Calculated properties

Task: estimate the DFT (r2SCAN) result for Zr2N2S (space group #194) (+0.75% shear deformation between [1-100] and [11-20]).
Answer: low-frequency dielectric constant 21.7

Q: What does DFT-PBEsol give for TiSiC2 (space group #156) (same cell size and shape as ZrSiC2) (remark: doubtful)?
A: The low-frequency dielectric constant is 23.7.

Q: What does DFT-PBEsol give for MgZnO2 (space group Pmmn) (+2% biaxial strain in the (010) plane, other dimensions held)?
A: The low-frequency dielectric constant is 20.4.

Q: What does DFT-PBEsol give for Ag3SCl (space group #146) (remark: doubtful)?
A: The low-frequency dielectric constant is 14.9.

Q: What does DFT-PBEsol give for ordered Sc0.4Ga0.2Al0.4N (space group #166)?
A: The low-frequency dielectric constant is 38.8.

As measured, YAlO3 (Pnma) has a static permittivity of 15.7 (at microwave frequency).
Q: What does DFT-PBEsol give for YAlO3 (space group Imma)?
A: The low-frequency dielectric constant is 23.3.

Task: estimate the DFT-PBE result for Zn4Mg2SSe5 (space group #156).
Answer: low-frequency dielectric constant 9.4

Q: What does DFT-PBE give for Sc3In2N5 (space group R-3m)?
A: The low-frequency dielectric constant is 50.6.

Q: What does DFT-PBE give for Al2CS (space group #160) ((0001) in-plane biaxial strain of -1%)?
A: The low-frequency dielectric constant is 11.2.

Q: What does PBE+D3(BJ) give for W2SeTe3 (space group P3m1) (-1.6% biaxial strain in the (0001) plane) (remark: doubtful)?
A: The low-frequency dielectric constant is 17.1.

Task: estimate the DFT-PBE result for K4ZnPAs (space group R3m) (remark: doubtful).
Answer: low-frequency dielectric constant 8.9

Task: estimate the DFT (r2SCAN) result for ordered AlP0.6As0.4 (space group #119) ((110) in-plane biaxial strain of -1.5%).
Answer: low-frequency dielectric constant 9.7

Task: estimate the DFT-PBEsol result for Sc2InAlO6 (space group R3) (at 6 GPa).
Answer: low-frequency dielectric constant 15.0

Task: estimate the DFT-PBEsol result for ordered Ga0.5Al0.5BN2 (space group #8) (uniaxial [001] strain of -3%).
Answer: low-frequency dielectric constant 10.4

In the lab, AlSb (F-43m) shows a static permittivity of 11.21 (zincblende, 300 K).
Task: estimate the DFT-PBE result for AlSb (space group F-43m) (remark: doubtful).
Answer: low-frequency dielectric constant 13.5

Q: What does DFT (r2SCAN) give for HfSr2GeO6 (space group #225)?
A: The low-frequency dielectric constant is 25.9.